A neutral Ge vacancy (site 4 of 6) in Sn7Ge6Si3 (Pm) (32-atom cell, from the pure elements) was studied in r2SCAN+rVV10, where its formation enthalpy equals 0.93 eV.

A neutral Se monovacancy in ordered PdSe0.5S1.5 (Pc, monoclinic) (24-atom cell, from the pure elements) was studied in rVV10, where its formation enthalpy equals 1.84 eV.

A neutral Al vacancy in Ti5Al2C2N (R-3m) (40-atom cell, from the pure elements) was studied in DFT-HSE06 (remark: doubtful: it includes the strain energy of another functional's geometry), where its formation enthalpy equals 3.31 eV.

Within r2SCAN+D4+SOC, neutral Au on the Ga site in Ba5Au2Ga (I4/mcm, tetragonal) (32-atom cell, from the pure elements) (remark: doubtful: it includes the strain energy of another functional's geometry) is found to have a formation enthalpy of -0.63 eV.

A neutral Ti monovacancy in BaTiN2 (P4/nmm, tetragonal) (32-atom cell, from the pure elements) was studied in mBEEF (remark: doubtful: it includes the strain energy of another functional's geometry), where its formation enthalpy equals 10.03 eV.

A neutral Pb monovacancy (site 2 of 2) in MgPb3Sn2Te6 (P-1, triclinic) (36-atom cell, from the pure elements) was studied in DFT-PBEsol, where its formation enthalpy equals 1.39 eV.

A neutral Ge monovacancy in Zr4GaGeC2 (P-6m2, hexagonal) (32-atom cell, from the pure elements) was studied in DFT-HSE06 (remark: doubtful: it includes the strain energy of another functional's geometry), where its formation enthalpy equals 2.49 eV.

Within DFT-HSE06, a neutral Cu monovacancy in ScCu4P2 (P42/mnm, tetragonal) (28-atom cell, from the pure elements) (remark: doubtful: it includes the strain energy of another functional's geometry) is found to have a formation enthalpy of 0.26 eV.

Neutral Se on the Te site in ordered HfSe1.5Te0.5 (Pm, monoclinic) (24-atom cell, from the pure elements) was studied in HSE06+D3(BJ) (remark: doubtful: it includes the strain energy of another functional's geometry), where its formation enthalpy equals -0.75 eV.

Within DFT-HSE06, a neutral Ni monovacancy in Y5Ni2As (Fmmm, orthorhombic) (32-atom cell, from the pure elements) (remark: doubtful: it includes the strain energy of another functional's geometry) is found to have a formation enthalpy of 1.52 eV.

Neutral Ge on the Ga site (site 3 of 3) in Sr2ZnGa4Ge3 (P-4m2, tetragonal) (30-atom cell, from the pure elements) was studied in DFT-r2SCAN, where its formation enthalpy equals 0.37 eV.

A neutral Ba monovacancy in BaPt2Au3 (P6/mmm, hexagonal) (36-atom cell, from the pure elements) was studied in DFT-r2SCAN (remark: doubtful: two programs disagree under PBEsol), where its formation enthalpy equals 4.86 eV.

Within r2SCAN-L, a neutral Ba vacancy in BaPt2P2 (I4/mmm) (25-atom cell, from the pure elements) (remark: doubtful: it includes the strain energy of another functional's geometry) is found to have a formation enthalpy of 3.79 eV.

A neutral N monovacancy (site 1 of 2) in Al3NAsSb (Cm, monoclinic) (36-atom cell, from the pure elements) was studied in DFT-HSE06 (remark: doubtful: it includes the strain energy of another functional's geometry), where its formation enthalpy equals 2.34 eV.

A neutral H interstitial in RbNaIrF6 (P312) (27-atom cell, from the pure elements) was studied in DFT-r2SCAN, where its formation enthalpy equals -0.08 eV.

A neutral Au monovacancy in SrAuBi (F-43m, cubic) (24-atom cell, from the pure elements) was studied in AM05 (remark: doubtful: it includes the strain energy of another functional's geometry), where its formation enthalpy equals 0.39 eV.

A neutral Ni-on-Sn antisite in HfRhNiSn (F-43m) (32-atom cell, from the pure elements) was studied in DFT-PBEsol, where its formation enthalpy equals 1.16 eV.

A neutral V vacancy in Hf2Ti2VN5 (R-3m) (40-atom cell, from the pure elements) was studied in r2SCAN-L (remark: doubtful: it includes the strain energy of another functional's geometry), where its formation enthalpy equals 1.40 eV.

Within r2SCAN+D3(BJ), a neutral O monovacancy (site 1 of 3) in SnAl2O4 (Ama2, orthorhombic) (42-atom cell, from the pure elements) is found to have a formation enthalpy of 6.15 eV.

Within BEEF-vdW, a neutral B monovacancy (next to 2 B, 1 Co and 7 Fe) in Fe5Co3B4 (Cm, monoclinic) (36-atom cell, from the pure elements) (remark: doubtful: it includes the strain energy of another functional's geometry) is found to have a formation enthalpy of 1.43 eV.

Within DFT (LDA), neutral interstitial H in hcp cadmium (36-atom cell, from the pure elements) (remark: doubtful: it includes the strain energy of another functional's geometry) is found to have a formation enthalpy of 0.67 eV.

A neutral Se monovacancy (site 3 of 6) in NbMo3Se6Te2 (P3m1, trigonal) (36-atom cell, from the pure elements) was studied in r2SCAN+rVV10, where its formation enthalpy equals 3.28 eV.

A neutral C vacancy (next to 2 C) in YC2 (C2/m) (24-atom cell, Y-rich) was studied in SevenNet-0 (machine-learned potential), where its formation enthalpy equals 0.63 eV.

Neutral Mo on the N site in ZrMo3C2N2 (C2/m, monoclinic) (32-atom cell, from the pure elements) was studied in PET-OMat-S (machine-learned potential), where its formation enthalpy equals 7.30 eV.